Simulation summary

Within r2SCAN + transition-state theory with a kT/h prefactor, a Si dangling bond (backed by two Si and one Ge, a model of the Pb1 centre) near the interface of SiO2 on Si0.75Ge0.25(001) strained to the silicon lattice (1.0 Å into the Si0.75Ge0.25 from interface 1, total charge 0, reaction: Si• + HF → Si-F + H) (remark: one path at one site in one model; a route with other bond changes is lower; an end point may not be fully relaxed; more than one step, with one saddle converged; not checked against measurements) is found to have a zero-point-corrected log10 of the reverse reaction rate in s⁻¹ at 125 °C of -1.7 and a zero-point-corrected log10 of the reverse reaction rate in s⁻¹ at 400 °C of 4.5.